Computed values

| Formula | Symmetry | Case | Functional | Remark | Result |
|---|---|---|---|---|---|
| BaTbAgTe3 | Cmcm | - | r2SCANh | 4f levels left out | calculated least direct gap 1.79 eV; calculated band gap with spin-orbit coupling 1.27 eV |
| ordered CdTe$_{0.75}$Se$_{0.25}$ | Pmm2, orthorhombic | - | DFT-r2SCAN | - | energy of formation -0.6 eV/atom |
| alpha-GaN | - | - | a search for surface states (r2SCAN) | may differ on a face or cut of like energy | calculated reach of empty surface states into the gap 0.18 eV; calculated reach of filled surface states into the gap 0.10 eV; calculated part of the gap that surface states fill 0.27 eV |
| Zr$_{4}$Sc$_{3}$N$_{8}$ | C2/m, monoclinic | neutral vacancy on the nitrogen sublattice (V$_{N}$) | DFT-r2SCAN | - | change of the net moment by a vacancy 1.01 μB |